Calculated properties

- Mg4TeSe3 in Pm-3m, -2% biaxial strain in the (111) plane: HSE mean atomic volume 21.3 Å³ per atom